{"compound": "FeMn₂B₂", "space_group": "P4/mbm, no. 127", "system": "(101) facet, 7.7 Å thick film", "method": "DFT-PBEsol", "average nearest-neighbor distance [Å]": 1.978, "film thickness measured between the outermost atomic centers [Å]": 7.100, "min. internuclear distance [Å]": 1.779}
{"compound": "Sn₂In₂Sr₃", "space_group": "Immm, no. 71", "system": "(100) facet, 11.4 Å thick film", "method": "DFT-r2SCAN", "average nearest-neighbor distance [Å]": 3.134, "film thickness measured between the outermost atomic centers [Å]": 9.720, "min. internuclear distance [Å]": 2.735}